{"formula": "triclinic AuAs₂F₁₂", "sg": "P-1, triclinic", "case": "substitutional Se on the F site (SeF) (site 5 of 6), 1/24 substitution", "xc": "SevenNet-0 (machine-learned potential)", "remark": "doubtful: it includes the strain energy of another functional's geometry", "substitutional energy [eV]": 2.00}